DFT results

When Mg5Te4S (I-4m2) is calculated with r²SCAN+rVV10, the bulk modulus is 42 GPa. When C₁₄H₁₁ClN₂O₄S (P2₁, monoclinic) is calculated with r²SCAN+rVV10, the mean electron effective mass is 3.00 electron masses. When Rh2CuZn (P4/mmm) is calculated with r²SCAN, the reflectance (450 nm) is 55 %, the reflectance (550 nm) is 54 %, the reflectance (633 nm) is 57 % and the reflectance (650 nm) is 59 %. When YPdAu2 (Pmmn) is calculated with r²SCAN, the interband ε2 (3 eV) is 11 and the interband ε2 (5 eV) is 8.2.